DFT results

RPBE gives tetragonal CaTiO3 perovskite (ε_biax = +2% in the (001) plane) an elastic strain energy of 7.808 meV per atom and an average in-plane stress (tensile positive) of 5.178 GPa.

PBE+D3(BJ) gives AlIn5As6 (Cm, monoclinic) (uniaxially strained by +2% along [010]) an elastic strain energy of 2.344 meV per atom and a uniaxial stress (tension positive) of 1.381 GPa.

MACE-MPA-0 (machine-learned potential) gives Co5Pd3 (P-6m2) (+1% uniaxial strain along [0001]) an elastic strain energy of 0.994 meV per atom and a uniaxial stress (tension positive) of 2.470 GPa.

PET-OMAD-S (machine-learned potential) gives Li4Cl3Br (Cmmm) (-3% uniaxial strain along [100]) an elastic strain energy of 2.865 meV per atom and a uniaxial stress (tension positive) of -1.866 GPa.

CHGNet 0.3.0+D3(BJ) (machine-learned potential) gives Ba2Si (Fm-3m, cubic) (ε_biax = +0.75% in the (001) plane) an elastic strain energy of 0.627 meV per atom and an average in-plane stress (tensile positive) of 0.337 GPa.

PET-OMat-S (machine-learned potential) gives NaCl-type GdBi (ε_biax = +1.6% in the (111) plane) an elastic strain energy of 2.853 meV per atom and an average in-plane stress (tensile positive) of 0.923 GPa.

rigid-ion Morse (force field) gives Sc2O3 (R3m, rhombohedral) (uniaxially strained by +1.2% along [11-20]) an elastic strain energy of 0.572 meV per atom and a uniaxial stress (tension positive) of 1.213 GPa.

DFT-LDA predicts that rock-salt SnTe (Fm-3m, cubic) (+2% (001) biaxial strain, out-of-plane dimension fixed) has an elastic strain energy of 10.37 meV per atom and an average in-plane stress (tensile positive) of 2.604 GPa.

r2SCAN meta-GGA gives In4NP2Sb (P-4m2, tetragonal) (strained +4.5% in shear between [001] and [100]) an elastic strain energy of 5.805 meV per atom and a shear stress of 1.666 GPa.

DFT (PBE) gives Sn3Ge3N8 (R3, rhombohedral) (ε_biax = -0.8% in the (0001) plane) an elastic strain energy of 1.539 meV per atom and an average in-plane stress (tensile positive) of -2.060 GPa.

PW91 predicts that CdSiNSb (P3m1, trigonal) (uniaxially strained by +1.5% along [1-100]) has an elastic strain energy of 1.447 meV per atom and a uniaxial stress (tension positive) of 1.441 GPa.

PET-OMat-S (machine-learned potential) gives Al3InN4 (P63mc, hexagonal) (ε_biax = +2% in the (0001) plane) an elastic strain energy of 10.39 meV per atom and an average in-plane stress (tensile positive) of 6.809 GPa.

PET-OMAD-S (machine-learned potential) predicts that 27R-SiC (uniaxially strained by +0.75% along [1-100]) has an elastic strain energy of 0.767 meV per atom and a uniaxial stress (tension positive) of 3.231 GPa.

PET-OMAD-S (machine-learned potential) predicts that Cd2HgTe3 (C222) (+3% biaxial strain in the (001) plane, other dimensions held) has an elastic strain energy of 15.27 meV per atom and an average in-plane stress (tensile positive) of 2.231 GPa.

PET-OMAD-S (machine-learned potential) predicts that ZrW3Si4 (Pmm2, orthorhombic) (uniaxially strained by +1% along [010]) has an elastic strain energy of 0.671 meV per atom and a uniaxial stress (tension positive) of 0.785 GPa.

DFT (PBE) gives NaBiS2 (R-3m, rhombohedral) (ε_biax = -1.6% in the (0001) plane) an elastic strain energy of 3.942 meV per atom and an average in-plane stress (tensile positive) of -1.555 GPa.

GFN1-xTB (tight binding) gives Al5P2As3 (I-4m2, tetragonal) (uniaxially strained by +2% along [100]) an elastic strain energy of 2.256 meV per atom and a uniaxial stress (tension positive) of 1.651 GPa.

DFT-LDA predicts that InCu3O2 (P2) (+2.4% biaxial strain in the (001) plane) has an elastic strain energy of 0.611 meV per atom and an average in-plane stress (tensile positive) of 0.324 GPa.

DFT (PBEsol) predicts that InAlSb2 (P-4m2, tetragonal) (ε_biax = +1.5% in the (001) plane) has an elastic strain energy of 2.913 meV per atom and an average in-plane stress (tensile positive) of 0.969 GPa.

PET-OMat-S (machine-learned potential) gives MnAu (Pm-3m) (+1% uniaxial strain along [001]) an elastic strain energy of 0.114 meV per atom and a uniaxial stress (tension positive) of 0.175 GPa.

DFT (PBEsol) gives Zn2GeSiN4 (Pc, monoclinic) (+2.4% [001] uniaxial strain, lateral dimensions fixed) an elastic strain energy of 6.386 meV per atom and a uniaxial stress (tension positive) of 8.019 GPa.

DFT (PBE) gives In2AlAs2Sb (Imm2, orthorhombic) (strained +2.25% in shear between [010] and [001]) an elastic strain energy of 1.571 meV per atom and a shear stress of 0.767 GPa.

DFT (PBEsol) predicts that a two-dimensional crystal of WSSe (+1% in-plane biaxial strain) has an elastic strain energy of 2.880 meV per atom and a mean normal membrane stress (tension positive) of 1.601 N/m.

DFT (PBEsol) predicts that HfZr2TiO8 (P2/m, monoclinic) (ε_biax = +1% in the (001) plane) has an elastic strain energy of 2.228 meV per atom and an average in-plane stress (tensile positive) of 2.955 GPa.